{"formula": "thermal (plasma-free) ALD of Ir on Ir(111), IrH(CO)4 + CH3OH chemistry", "case": "doses: 10 Pa for 2 s then 100 Pa for 10 s, with 5 s purges", "xc": "a mean-field microkinetic model on optB88-vdW//rev-vdW-DF2 (worse than guessing on published processes)", "remark": "this model missed its lab check; the model has no sink for the precursor's carbon, so any that stays limits growth; unlimited, CVD-like growth from an endless supply of gas, with solid C favoured", "net growth per cycle (GPC) of Ir at 100 °C [atoms/nm²]": 6.7, "net growth per cycle (GPC) of Ir at 200 °C [atoms/nm²]": 2500, "net growth per cycle (GPC) of Ir at 300 °C [atoms/nm²]": 120000, "net growth per cycle (GPC) of Ir at 400 °C [atoms/nm²]": 120000}